Within PBEsol, monoclinic InGaSSe in P2/m is found to have a min. internuclear distance of 2.385 Å.
monoclinic Ca2O2Cl3 in C2/m was studied in r²SCAN, where its min. internuclear distance equals 1.343 Å.